Calculated properties

GGA-PBE run on monoclinic Pb4SeSTe2 in P2/m finished: bulk modulus = 44 GPa